formula & symmetry & system & theory & remark & result \\
\hline
Pca2₁ Hf0.5Zr0.5O2 with 3.12% Te on the cation sites & - & relaxed lattice parameters and positions (zero stress), one Zr16Hf15TeO64 SQS, no configurational averaging & HSE06 & not checked against measurements & lattice constant a 5.268 Å; lattice constant b 5.054 Å; lattice constant c 5.079 Å \\
the bcc W(110) / about 10 Å of melt-quenched Ta3SiN2 / bcc W(110) junction & - & the lowest in energy of 3 small samples, listed from the bottom up, close-packed rows parallel & RPBE & the same calculation in r2SCAN missed its lab check; a learned potential made the glass & rigid work of separation (at the weakest rigid cut) 4.19 J/m²; relaxed work of separation (at the weakest rigid cut) 3.02 J/m²; rigid work of separation (between the lower W and the Ta3SiN2) 5.21 J/m²; rigid work of separation (between the Ta3SiN2 and the upper W) 5.00 J/m² \\
isolated neutral Co–Cd atom pair & - & lowest unrestricted SCF solution located & scalar-relativistic Hartree-Fock & unlike r2SCAN's & net number of unpaired spins (1 Å apart) 5; net number of unpaired spins (1.2 Å apart) 3; net number of unpaired spins (1.3 Å apart) 5; net number of unpaired spins (1.4 Å apart) 5; net number of unpaired spins (1.5 Å apart) 3; net number of unpaired spins (1.6 Å apart) 3 \\
t-phase ZrO2 (space group P42/nmc) with 6.25 cation% Ge & - & epitaxially strained to the (111) plane of the polar phase at -3% biaxial strain, in its own lowest-energy orientation, single Zr30Ge2O64 SQS & LDA & the same calculation in r2SCAN+rVV10 missed its lab check; the tetragonal cell is distorted, and is tetragonal only on average & energy relative to the antipolar Pbca film -62.0 meV per formula unit \\
bare W(110) slab & - & reaction HfCl4 → HfCl3* + Cl* at a full inhibitor layer of N,N-dimethylaniline (bound by PhNMe2 → C8H10N* + ½ H2; 2.0 per nm²), less one molecule per cell,, surface cell area 1.48 nm², p = 10 Pa & transition-state theory on optB88-vdW//r2SCAN+rVV10 & not checked against measurements; from a constrained structure, not a true saddle; the product can fall back, so it assumes a further step that takes 1 s; with estimated vibrations & log10 of the net rate per site in s⁻¹, ignoring competing reactions (150 °C) -3.9; log10 of the net rate per site in s⁻¹, ignoring competing reactions (250 °C) -3.0; log10 of the net rate per site in s⁻¹, ignoring competing reactions (350 °C) -2.5 \\
Pca2₁ ZrO2 with 12.5% Ce on the cation sites & - & relaxed lattice parameters and positions (zero stress), one Zr28Ce4O64 SQS, no configurational averaging & HSE06 & not checked against measurements & Hill bulk modulus 203 GPa; Hill shear modulus 98 GPa \\
Pca2₁ ZrO2 with 3.12% Si on the cation sites & - & zero pressure, single Zr31SiO64 SQS realization, uniform (no nucleation or domain walls) switching via Pbcm with through-plane O displacement past the cations & LDA & not checked against measurements & switching barrier 138.1 meV per formula unit; energy of the reversed state relative to the start, with the dopants left in place 0.2 meV per formula unit; spontaneous polarization (half the charge switched along c) 71.5 μC/cm² \\
amorphous InGaZnO4 (cooled at 270 K/ps) & - & In atom (bonded to 5 O at 2.12 to 2.17 Å), defect-free, quenched sample 2 & LAK on r2SCAN geometries & such values missed their lab check, which had only other elements; a learned potential made the glass & quadrupole coupling C_Q of ¹¹⁵In 218 MHz \\
displacement of H2O from [VOF3(H2O)]⁻ by F⁻ to form [VOF4]²⁻ in water & - & - & LC-ωPBE-D3(BJ)/SMD//B3LYP-D4 with no outer waters & the same calculation in ωB97M-V/SMD missed its lab check; the method's mean absolute error on like measurements is 8.8 log units & log10 of the binding constant at 25 °C 10.8 \\
zinc blende GeSi & - & interstitial H, an ordered alloy, charge -1, atom: Ge with 4 Si at 2.42 to 2.63 Å, 4.2 Å from the defect & r2SCAN ΔSCF & such values missed their lab check; one k-point can split like atoms by about 0.3 eV & core-level Ge 2p binding-energy shift (relative to the perfect crystal) -0.75 eV; initial-state part of the Ge 2p shift (relative to the perfect crystal) -0.69 eV; final-state (screening) part of the Ge 2p shift (relative to the perfect crystal) -0.06 eV \\
Al6Re & Cmcm, No. 63 & - & r2SCAN + defect scattering theory & not checked against measurements; this defect holds the excess only above a site fraction of about 4e-09 at 400 °C; only the initial slope, as a whole at.% may add far less & residual resistivity per at.% of excess Re (dilute limit, with Re on Al's site as the compensating defect, at the 8f Al site) 97.4 μΩ cm \\
La-doped tetragonal (P42/nmc) ZrO2 with La on 6.25% of cation sites and compensating vacancies on 1.56% of O sites & - & epitaxially strained to the (111) plane of the polar phase at 0% biaxial strain, in its own lowest-energy orientation, single Zr30La2O63 SQS & PBEsol & not checked against measurements & shortest edge of the pseudocubic cell 5.113 Å; middle edge of the pseudocubic cell 5.116 Å; longest edge of the pseudocubic cell 5.217 Å \\
180° domain wall on the (010) plane of Pca2_1 ZrO2 & - & with the tetragonal pattern reversed and the polar layers in register, which is locally Pbca, strained across the polar axis by +1.5% along a and 0% along b & r2SCAN+rVV10 & not checked against measurements & calculated band gap (of a single domain, on the supercell's k-mesh) 4.4 eV; calculated band gap (with the walls, on the supercell's k-mesh) 4.3 eV; valence band edge relative to a single domain's -0.01 eV; conduction band edge relative to a single domain's -0.06 eV \\
one Pt atom on a perfect GaSe monolayer without a substrate & - & - & RPBE on r2SCAN+rVV10 geometries & not checked against measurements & barrier to pass through the sheet from its deepest site 2.07 eV \\
the gas-phase dissociative electron attachment e⁻ + MoO2Cl2(AsH3) → MoO2Cl2⁻ + AsH3 & - & - & r2SCAN-D4//ωB97X-D3(BJ) & not checked against measurements & thermochemical threshold energy at 0 K -2.38 eV \\
aluminum antimonide & F-43m, No. 216 & γ-line for a rigid shift of 1/2[1-10] on the (111) plane, on the shuffle plane, slip plane compressed equibiaxially by 2% & r2SCAN & - & slip vector length 4.281 Å \\
an extra Cs atom in fluorosilicate glass (SiOF) with 7% F & - & charge +1, mean over cells & DD-PBE0 on r2SCAN geometries & not checked against measurements; the glass is a bond-switching model & barrier to migrate 10 Å from its lowest site 1.86 eV \\
amorphous SiO2 with 4.1 OH per nm² & - & etch step (*O)2SiF2 + H2S(g) → (*O)SiF2(SH) + *OH (H2S breaking the Si-O back bond; once the site has reacted with 1 HF), at the Si that starts bonded to F at 1.57, F at 1.58, O at 1.60 and O at 1.61 Å, whose 1.61 Å bond breaks, 1.45 nm² cell & r2SCAN+rVV10 & one patch of a glass that a learned potential made; one site of one small amorphous model; the surface is metastable, as it has a lower form & change in the cell's outward dipole (with the products adsorbed, from the surface before the step) 0.11 e Å \\
reaction Ni(tmeda)Cl* + AlH3Cl* → NiH(tmeda)Cl* + AlH2Cl* on Al/Ni-terminated NiAl(110) & - & tmeda: tetramethylethylenediamine & optB88-vdW//rev-vdW-DF2 & the same calculation in rev-vdW-DF2 missed its lab check; the path may rise further; only an estimate, as no saddle converged; further bonds break past the saddle & activation barrier from the separately adsorbed reactants 2.37 eV \\
Sn_Pd in Pd(111) (site depth 4.5 Å) & - & - & rev-vdW-DF2 & - & height of Sn above the clean surface's top atoms -4.47 Å; displacement of Sn from the lattice site 0.04 Å; distance from Sn to the nearest Pd 2.77 Å; Bader charge of Sn 0.94 e; largest displacement of a host atom 0.06 Å \\
reaction cyclo[CH(SiI3)CHCHCHCH]* → cyclo[CH(SiI2)CHCHCHCH]* + I* on Si-terminated C49-TiSi2(021) (axes a < c < b) & - & - & RPBE//rev-vdW-DF2 & - & energy of the transition state relative to the gas-phase reactant 0.89 eV \\
surface-bound O atom on a slab of CoAl(110) with Al and Co in the top layer & - & adsorbate density 10.3 O nm⁻² (7/cell), lowest-energy position of the weakest-bound atom, remaining adsorbates on the surface & rev-vdW-DF2 & magnetic, but relaxed without spin & height of O above the clean surface's top atoms 1.05 Å; distance from O to the nearest Al 1.78 Å; distance from O to the nearest Co 2.02 Å; distance from O to the nearest other O of the layer 2.95 Å; Bader charge of O -1.41 e \\
reaction Ti(N(CH3)2)2(NH2)Cl2* → Ti(N(CH3)2)2(NH2)Cl* + Cl* on N/Ti-terminated TiN(100) & - & - & r2SCAN+rVV10//rev-vdW-DF2 & this method puts whole depositions too far uphill & reaction energy (each species adsorbed separately) -0.13 eV \\
beta-Si3N4 & P63/m & B on Si's site next to C on Si's site, charge +1, spin 1, about Cs symmetry, nucleus: N with 3 Si at 1.70 to 1.73 Å, 2.59 Å from the atom with the most spin & HSE06 & - & isotropic ¹⁴N hyperfine coupling a 3.44 MHz; axial ¹⁴N hyperfine coupling b (A∥ = a + 2b) 2.34 MHz; quadrupole coupling eQVzz/h of ¹⁴N -2.01 MHz; field-gradient asymmetry η 0.19; net spin on the atom (in its Voronoi cell) 0.077 electrons; net s spin on the atom (in its PAW sphere) 0.003 electrons \\